Calculated properties

Calculations on LiBiO2(OH)2 (Pm) with HSE06 yield a calculated minimum vertical gap between the valence and conduction bands of 2.64 eV.

With r²SCAN, we obtain for C2NTi6 (P42/mnm) a cell volume per atom of 12.8 Å³ per atom.

With r²SCAN, we obtain for Ni2P2U (I4/mmm) an E_f of -0.90 eV per atom.

Calculations on BFeMn(0 1 1) (Fmmm) with r²SCAN yield a surface energy of 2.30 J/m^2.